First-principles data

According to GGA-PBE, Cu₂Ru₄Ta₃Ti₃ (space group P-3m1) (remark: without LO-TO splitting) has a highest zone-center phonon frequency of 237 cm-1.
According to PET-OMAD-S (machine-learned potential), AlIn₂PSb₂ (space group Cm) (remark: without LO-TO splitting) has a highest zone-center phonon frequency of 400 cm-1.
According to SevenNet-l3i5 (machine-learned potential), Ga₂InScO₆ (space group P-3m1) (remark: without LO-TO splitting) has a highest zone-center phonon frequency of 630 cm-1.
According to PET-MAD-S 1.6 (machine-learned potential), AlCaAs (space group P3m1) (remark: without LO-TO splitting) has a highest zone-center phonon frequency of 303 cm-1.
At the PET-OMat-S (machine-learned potential) level, Mn₂SiGe (space group P2₁) (remark: without LO-TO splitting) shows a highest zone-center phonon frequency of 404 cm-1.
At the PET-OMat-S (machine-learned potential) level, Al₃Ni₂Ru (space group Cmmm) (remark: without LO-TO splitting) shows a highest zone-center phonon frequency of 382 cm-1.
According to PET-OMat-S (machine-learned potential), Fe₃Mn₂ (space group Immm) (remark: without LO-TO splitting) has a highest zone-center phonon frequency of 260 cm-1.
According to GGA-PBE, AgLi₂Sb (space group Cmcm) (remark: without LO-TO splitting) has a highest zone-center phonon frequency of 355 cm-1.
At the MACE-MPA-0 (machine-learned potential) level, InBP2 (space group R3m) (remark: without LO-TO splitting) shows a highest zone-center phonon frequency of 596 cm-1.
At the LDA level, SnTiSe₄ (space group P2/m) (remark: without LO-TO splitting) shows a highest zone-center phonon frequency of 276 cm-1.
At the SevenNet-0 (machine-learned potential) level, NiSnSb2 (space group R3m) (remark: without LO-TO splitting) shows a highest zone-center phonon frequency of 226 cm-1.
At the SevenNet-0 (machine-learned potential) level, TaYO₄ (space group P2₁) (remark: without LO-TO splitting) shows a highest zone-center phonon frequency of 764 cm-1. In experiments on TaYO4 (M fergusonite (monoclinic)), the highest zone-centre phonon is 825 cm⁻¹ (Raman-active modes only, Raman spectroscopy).
At the GGA-PBE level, In₄NPAs₂ (space group Cm) (remark: without LO-TO splitting) shows a highest zone-center phonon frequency of 464 cm-1.
According to EAM (force field), CoAgCu3 (space group Imm2) (remark: doubtful: it relaxed to a cell whose proportions differ from the given one's by over 8%; without LO-TO splitting) has a highest zone-center phonon frequency of 254 cm-1.
At the PET-MAD-S 1.6 (machine-learned potential) level, Zr₃CN₂ (space group I4/mmm) (remark: without LO-TO splitting) shows a highest zone-center phonon frequency of 532 cm-1.
According to MACE-MPA-0+D3(BJ) (machine-learned potential), MgCdCl4 (space group C2/m) (remark: without LO-TO splitting) has a highest zone-center phonon frequency of 286 cm-1.